## Ga$_3$In$_5$As$_8$ (space group Pmm2), ordering with Pmm2 symmetry, 54% of pairs unlike
DFT-PBEsol results
total energy minus that of the Pmm2 configuration in which 38% of pairs are unlike: -0.131 meV per atom